Simulation summary

WC gives wurtzite BP in P63mc a conduction-band effective mass of 0.34 mₑ. In experiments on BP (zincblende, F-43m), the electron mass is 0.67 m_e (300 K).
PBE predicts that AgGaSe2 in #122 (cell parameters taken from AgGaS2) has a nearest-neighbor distance averaged over all atoms of 2.395 Å and an average Se-site bond length (4 nearest neighbors) of 2.437 Å.
SevenNet-l3i5 (machine-learned potential) gives Ba2GaSbO6 in #123 a bulk modulus B of 120 GPa.
PBE+D3(BJ) predicts that Al2NP in #160 has an isotropic shear modulus μ (Hill approximation) of 50.25 GPa, a Hill Young's modulus EH of 131.8 GPa, a second-order elastic constant C11 of 178.1 GPa, a second-order elastic constant C12 of 83.12 GPa, a second-order elastic constant C13 of 63.30 GPa and a second-order elastic constant C33 of 284.7 GPa.
PBEsol gives Pb2ScNbO6 in #123 an E_form of -2.32 eV atom⁻¹.
MACE-MPA-0 (machine-learned potential) gives HfZr4CN4 in R-3m (+2% biaxial strain in the (11-20) plane) a strain energy of 14.53 meV/atom and a mean in-plane normal stress in the tension-positive convention of 9.172 GPa.
GLLB-SC gives ZnSiO3 in Imm2 (+2% biaxial strain in the (010) plane) a harmonic mean of the directional hole effective masses of 1.084 mₑ.
PBEsol gives CoNiSi4 in #166 (ε_[0001] = -1.5%, uniaxial) a cell length a of 3.783 Å, a lattice parameter c of 18.23 Å, a crystallographic density Dx of 5.071 g/cm3, a nearest-neighbor distance averaged over all atoms of 2.281 Å, a shortest Ni–neighbor distance in the first coordination shell of 2.320 Å and a distance from nickel to the furthest atom in its first coordination sphere of 2.324 Å.
PBE+U predicts that Li6FeB4O10 in #2 has a cell volume per atom of 9.8 Å^3/atom.
GFN1-xTB (tight binding) predicts that Ga6PAs5 in #156 has a cell volume per atom of 23.8 Å^3/atom.
LDA gives NiAuSn8 in #21 (-1% equibiaxial strain in (001)) a distance from nickel to the furthest atom in its first coordination sphere of 2.672 Å and a strain perpendicular to the (001) plane of 0.572 %.
PBE+D3(BJ) predicts that SnPt2S6 in #162 (-2% equibiaxial strain in (0001)) has a cell volume per atom of 19.9 Å^3/atom.